Zn2TeS in Cm was studied in HSE06, where its theoretical band gap E_g equals 2.11 eV. Experiment gives ZnS0.5Te0.5 (alloy) a band gap of 2.36 eV.
Within r2SCAN+rVV10, Au2ZrAsP in Pmmn is found to have a theoretical band gap E_g of 0.00 eV.
Within r2SCAN+U, NiGe2O5 in P6_3/mmc is found to have a theoretical band gap E_g of 0.94 eV.
Within HSE06, InHf2TaO8 in I-42m is found to have a theoretical band gap E_g of 4.56 eV.